First-principles data

compound  symmetry  theory  net magnetic moment μ [Bohr magnetons per atom]
Pb₂Pt₃Te₂  Pmmn  r²SCAN  0.0
Bi₂Ge₃Te₆  R3m  r2SCAN+rVV10  0.0
CrSi2-type tantalum digermanide  -  r²SCAN  0.0
(C₄H₄N₂)(C₂I₂)  P1̄  r2SCAN+rVV10  0.0